We ran MACE-MPA-0 (machine-learned potential) on a (010)-oriented SrPtIn surface (Pnma, #62) (6.8 Å thin film) and found that its specific surface energy is 0.7 J m⁻².

We ran r2SCAN on a (010)-oriented InGa$_{2}$BAs$_{4}$ surface (Cm, #8) (9.8 Å thin film) and found that its calculated minimum direct energy gap is 1.050 eV.

When Ti$_{5}$Sn$_{3}$ (P6$_{3}$/mcm, #193) is calculated with optB88-vdW, the density of states N(E) averaged over approximately E$_{F}$ ± 0.4 eV is 0.983 states/eV per atom.

We ran MACE-MPA-0 (machine-learned potential) on Hf2PdAg3 (P4mm) and found that its cell volume per atom is 18 A^3/atom.

When the (100) surface of Ca2CdAs2 (Cmc21) (8.6 Å film) is calculated with r2SCAN, the specific surface energy is 1.0 J m⁻².

We ran PBEsol on a (001)-oriented FePt$_{3}$Ga surface (C2/c, #15) (8.7 Å thin film) and found that its vacuum work function is 5.1 eV.

We ran N12 on a (10-10)-oriented MgAu$_{2}$AgAl$_{2}$ surface (P-3m1, #164) (11.6 Å thin film) and found that its vacuum work function is 4.4 eV.

When Zn substituting for B in AlBNP (P3m1) (1 in 9) is calculated with HSE06 (remark: doubtful), the net spin magnetisation per cell is 0.000 μ_B and the max. atomic spin moment m$_{s}$ is 0.000 μ_B.